HfCl₄ on the (001) face of fluorinated monoclinic HfO₂ with 7.6 bridging F/nm² (coverage 0.95 per nm², intact) was studied in r2SCAN+rVV10 (remark: one of several forms of this termination; the surface is metastable, as it has a lower form), where its closest bonding distance of adsorbate Cl to surface Hf equals 2.62 angstrom, its closest bonding distance of adsorbate Hf to surface F equals 2.49 angstrom, its closest bonding distance of adsorbate Hf to surface O equals 2.06 angstrom and its maximum change in Hf–Cl bond length upon adsorption equals 0.209 angstrom.
Within rev-vdW-DF2, Cl_ad on the Si-terminated surface of (210)-oriented HfSi (cell edges b < c < a) is found to have a shortest interfacial Cl–Hf bond, adsorbate Cl to surface Hf of 2.37 angstrom.